compound  space group  system  method  remark  result
an isolated pair of neutral Ba atoms  -  lowest electronic state found  scalar-relativistic r2SCAN  -  energy separation of the two lowest-lying electronic configurations found at an internuclear distance of 0.35 Å 0.03 eV; energy separation of the two lowest-lying electronic configurations found at an internuclear distance of 0.4 Å 0.15 eV; energy separation of the two lowest-lying electronic configurations found at an internuclear distance of 0.45 Å 0.18 eV; energy separation of the two lowest-lying electronic configurations found at an internuclear distance of 0.7 Å 0.61 eV; energy separation of the two lowest-lying electronic configurations found at an internuclear distance of 0.8 Å 0.36 eV; energy separation of the two lowest-lying electronic configurations found at an internuclear distance of 0.9 Å 0.44 eV
Pt2MgCa2  Immm, No. 71  -  PBEsol + Boltzmann transport  the same calculation in r2SCAN missed its lab check  ρa(673 K), phonon-limited 17.9 μΩ cm; electron-phonon resistivity at 673 K along [010] 18.5 μΩ cm; phonon-limited electrical resistivity along c at 673 K 27.6 μΩ cm; ρph,avg at 673 K (average over directions) 20.5 μΩ cm
β-phase Si3N4(0001) at coverages of 6.0 NH2 nm⁻² and 6.0 NH nm⁻²  -  reaction N-SiH2I* + NH2 → N-SiH2(NH2)* + I (ligand's substitution by a radical; following N-H* + SiH2I2 → N-SiH2I* + HI; the grafted Si is bonded to one NH of the surface), calculated in a cell of 1.50 square nanometers  RPBE//r2SCAN+rVV10  not checked against measurements  energy change on reactant adsorption (adsorbed minus separated) 0.00 eV; reaction energy from separated reactants to separated products -0.94 eV; reaction energy from isolated reactants to adsorbed products (before desorption) -1.11 eV; ΔE_des (gaseous product) 0.17 eV
ZnO  P63mc, No. 186  wurtzite phase, under pure shear stress on the (10-11) plane in the [-12-10] direction  r²SCAN  -  relative volume change at 31.5% shear strain -7.4 %
bixbyite In2O3  Ia-3, No. 206  indium-site gallium (GaIn), In site type: 6 × O at mean 2.18 Å, spin polarization 1 μB at q = +1 and 0 μB at q = 0  HISS + one-dimensional multiphonon theory with HSE06 coupling  other routes probably dominate; such values missed their lab check badly, and real capture can be far faster  σn(T = 300 K) for direct multiphonon capture of an electron at a defect of charge +1 7.7e-19 cm²
MoO(N(CH3)2) adsorbed on Mo(110)  -  -  optB88-vdW//rev-vdW-DF2  the same calculation in rev-vdW-DF2 missed its lab check  formation energy E_f with respect to solid molybdenum and gaseous CH4, NH3, H2O and H2 -0.31 eV
non-crystalline HfO2 with 6.7 surface OH groups per square nanometer  -  reaction O-H* + HfCp2Me2 → O-Hf(C5H5)Me2* + CpH (HfCp2Me2 = bis(cyclopentadienyl)dimethylhafnium) at a full inhibitor layer of trimethoxy(propyl)silane (bound by Si(nPr)(OMe)3 + H* → SiC5H13O2* + CH4O; 2.5 per nm²), less one molecule per cell,, cell footprint 1.19 nm²  rev-vdW-DF2//r2SCAN+rVV10  not checked against measurements; from a constrained structure, not a true saddle; one patch of a glass that a learned potential made  ETS − E(separated reactants) 1.89 eV; activation barrier relative to the adsorbed state 2.81 eV; shift of the transition-state energy by the inhibitor, inhibited less uninhibited surface, each at its best site 1.66 eV
CrOBr + O⁺ dissociation channel of isolated CrO2Br⁺  -  -  ωB97M-V//ωB97X-D3(BJ)  not checked against measurements; unsure, as CCSD(T) disagrees; the double hybrid and the other functionals disagree; a ground state's spin is unsure  D(0 K) 7.34 eV